HSE06 ΔSCF on r²SCAN geometries run on m-HfO2, Li_{i}–Si_{Hf} center, charge -1, atom: Li with 5 O at 1.95 to 2.23 Å, 1 Si at 2.21 Å and 4 Hf at 2.65 to 2.81 Å, part of the defect (remark: such values missed their lab check, which had only other elements) finished: ΔE_B(Li 1s) relative to Li_Hf (q = -3) = -0.81 eV
r²SCAN ΔSCF run on wurtzite GaN [P63mc], F_{i}–Li_{Ga} center, charge -1, atom: Li with 1 F at 1.75 Å, 3 N at 1.95 to 2.03 Å and 3 Ga at 2.66 to 2.72 Å, part of the defect (remark: such values missed their lab check, which had only other elements) finished: ΔE_B(Li 1s) relative to Li_Ga (q = -2) = 0.88 eV, initial-state term of ΔE_B(Li 1s) (reference: Li on the Ga site, defect charge -2) = 0.92 eV, final-state contribution to the Li 1s core-level shift relative to Li on the Ga site in charge state -2 = -0.04 eV